Computed values

[r²SCAN] TiTaInC (P63mc): phonon-limited resistivity at 300 K = 24 μΩ cm
[MACE-MPA-0 (machine-learned potential)] Sc₃GeSe₂ (Immm), uniaxial strain ε = +3% along [100] (remark: without LO-TO splitting): top optical phonon = 231 cm-1